Simulation summary

zinc-blende Si0.5Ge0.5 (space group No. 216) by DFT-HSE06 → computed smallest direct gap 2.633 eV